Simulation summary

According to hybrid DFT (HSE06), the Al_Hf substitution in the TiN(001)/amorphous HfO2/TiN(001) sandwich (3.2 Å from the electrode's outer plane at interface 1, in amorphous HfO2, site bonded to 1 N + 5 O, 8.6×10¹³ cm⁻²) (remark: one site in one model; the defect moves or rebonds away from this site; includes a wider rearrangement of the stack; only its sign was checked against measurements) has a change in electron barrier height, ΔΦB,n (positive = higher EWF) of 0.24 eV.
According to HSE06//r2SCAN+rVV10, the reaction O(surface) + Br2(g) → 2 Br(surface) + 1/2 O2(g) on surface obtained from the bare (111) face of bixbyite-structured Y2O3 by exchanging 1.5 O per nm² for 2 Br apiece (1.94 nm^2 surface supercell) (remark: not checked against measurements) has a mean energy change of the reaction on going from zero to this coverage of -2.00 eV.
At the rev-vdW-DF2 level, the fragmentation of adsorbed Si3H8 into adsorbed SiH3SiHSiH3 and one hydrogen adatom on the Si-terminated (111) face of C54 TiSi2 precovered with fluorine at an areal density of 15.4 atoms/nm² (cell cross-section 1.36 nm^2) (remark: this method missed its lab check on clean surfaces' barriers; the surface itself rearranges; the layer rearranges into a lower form than its reference; an adsorbed state may be short-lived; it may split as it lands; the layer has a lower arrangement that the search missed; counts from the reactant's rearranged layer; the top may be too high, as its layer is in a higher form than the reactant's; may include a further rebuilding of the surface) shows a transition-state energy relative to the adsorbed reactant of 2.43 eV.
At the r2SCAN with HSE06 band edges level, a cobalt interstitial defect in rhombohedral lanthanum aluminate (each chemical potential set to the energy per atom of the pure element) (remark: a lower state may be missing; not checked against measurements) shows a formation energy with the Fermi level at midgap of 4.19 eV and a ground-state defect charge for EF − EV = Eg/2 of 1 e.
According to HSE06 ΔSCF on r2SCAN+rVV10 geometries, a Cl atom (in Cl3HOTa; bonded to Ta; Cl-Ta 2.26 Å) of the adsorbed product of the step O-TaCl4* + H2O → O-TaCl3(OH)* + HCl (earlier: TaCl5 binds at O-H and loses Cl as HCl) on low-cristobalite SiO2 (101) facet terminated by single silanols at 4.9/nm² (at a coverage of 0.61/nm²) (remark: not checked against measurements; the product may have lower forms) has a Cl 2p3/2 CLS relative to gas-phase TaCl5 (Cl bonded to Ta, averaged over 5 atoms) of -0.44 eV.
According to r2SCAN-D4//ωB97X-D3(BJ), the reaction of W(CH3)6 with HBr to form W(CH3)5Br and CH4 in the gas phase (remark: the same calculation in ωB97M-V missed its lab check on activation energies) has a Δ‡H at 298 K (singlet PES, referenced to separated reactants) of 24.4 kJ/mol.
According to HSE06-D3(BJ)//r2SCAN+rVV10 with a ωB97M-V cluster correction, the reaction Si-H* + SiH2(NHtBu)2 → Si-NHtBu* + SiH3(NHtBu) (ligand's swap with surface hydrogen) on H-terminated Si(100)-(2×1) with one H per dimer atom (slab area 1.18 nm² per cell) (remark: not checked against measurements) has a barrier height ΔE‡ referenced to the adsorbed reactant state of 1.53 eV, a transition-state energy relative to the separated reactants of 0.86 eV, a reverse energy barrier from the product state before desorption of 1.30 eV and an overall kinetic barrier (largest E_later − E_earlier over all pairs of states, counting desorption) of 1.53 eV.
According to LAK on r2SCAN geometries, an O atom (neighbours Zn at 1.90 Å (which has 4 O), Zn at 1.94 Å (4 O), Zn at 2.06 Å (4 O), In at 2.28 Å (4 O); 3.19 Å from the defect) at an O vacancy with one H 4.7 Å away (charge 0; as H on metal; the missing O was bonded to 1 In and 2 Zn; the metals nearest to the vacant site are In at 1.6 Å, Zn at 2.2 Å, Zn at 2.4 Å, Zn at 3.1 Å and Ga at 3.4 Å) in amorphous indium gallium zinc oxide with an atomic ratio of In:Ga:Zn = 1:1:2 (remark: a learned potential made the glass; it may ionize in a larger cell; this form is never the stable one in HSE06) has a spin-up minus spin-down s-electron count in the atomic PAW sphere of 0.007 electrons and an α minus β p-electron population in the atom's PAW sphere of 0.078 electrons.